DFT-r2SCAN run on Mn4Fe2Ga3 (space group I4/mmm) finished: shear modulus = 64 GPa, Young's modulus = 160 GPa
DFT-r2SCAN run on Gd3NSe3 (space group Pnma, orthorhombic) finished: shear modulus = 31 GPa, Young's modulus = 81 GPa
DFT-r2SCAN run on Cd2Ga2Se5 (space group P21, monoclinic) finished: shear modulus = 19 GPa, Young's modulus = 48 GPa
DFT-r2SCAN run on Cu3Ga4LaO12 (space group Im-3, cubic) finished: shear modulus = 114 GPa, Young's modulus = 290 GPa
DFT-r2SCAN run on NdNiRu (space group Imma) finished: shear modulus = 41 GPa, Young's modulus = 111 GPa
DFT-PBEsol run on AlMnPd2 (space group I4/mmm, tetragonal) finished: shear modulus = 33 GPa, Young's modulus = 93 GPa
DFT-r2SCAN run on NiAs-type PtSn (space group P63/mmc) finished: shear modulus = 49 GPa, Young's modulus = 133 GPa
DFT-r2SCAN run on C7NTi8 (space group Fm-3m, cubic) finished: shear modulus = 206 GPa, Young's modulus = 492 GPa
DFT-r2SCAN run on Al5CuSe8 (space group F-43m, cubic) finished: shear modulus = 38 GPa, Young's modulus = 97 GPa
r²SCAN+rVV10 run on Ca2PdZn (space group R3m, rhombohedral) finished: shear modulus = 12 GPa, Young's modulus = 32 GPa
DFT-r2SCAN run on CaGa6Rh (space group P4/mmm, tetragonal) finished: shear modulus = 31 GPa, Young's modulus = 82 GPa
r²SCAN+U+rVV10 run on CrCl2F (space group Immm) finished: shear modulus = 26 GPa, Young's modulus = 63 GPa
DFT-r2SCAN run on Pd5Al3 (space group I4/mmm) finished: shear modulus = 55 GPa, Young's modulus = 148 GPa
DFT-r2SCAN run on IrLi (space group P-6m2, hexagonal) finished: shear modulus = 66 GPa, Young's modulus = 173 GPa
r²SCAN+rVV10 run on NbS3-I (space group P-1) finished: shear modulus = 28 GPa, Young's modulus = 70 GPa
DFT-r2SCAN run on Al4Fe3Mn2 (space group C2/m, monoclinic) finished: shear modulus = 67 GPa, Young's modulus = 167 GPa